[r2SCAN on HSE06 geometries] sapphire (aluminum(III) oxide), Ru substitutional on Al, charge 0, spin 1/2, about C3 symmetry, nucleus: Ru with 6 O at 2.00 to 2.03 Å, part of the defect and with the most spin (remark: transition-metal guests' couplings missed their lab check; the orbital term is left out, and may be large): isotropic ¹⁰¹Ru hyperfine coupling a = 88.4 MHz, axial ¹⁰¹Ru hyperfine coupling b (A∥ = a + 2b) = -29.2 MHz